Computed values

We ran GGA-PBEsol on cubic Ni (space group Fm-3m, #225) (stretched along [211], otherwise unconstrained) (remark: past the first instability in PBEsol) and found that its shortest Ni-Ni distance (among the unstrained crystal's neighbours, at the highest stress) is 2.36 Å and its longest Ni-Ni distance (among the unstrained crystal's neighbours, at the highest stress) is 2.81 Å.